First-principles data

Formula, Symmetry, Case, Method, Remark, Theoretical shear strength at the first true-stress peak [GPa]
GaSb (gallium antimonide), F-43m, fully relaxed (001)[100] shear deformation, RPBE, the same calculation in r2SCAN missed its lab check, 6.21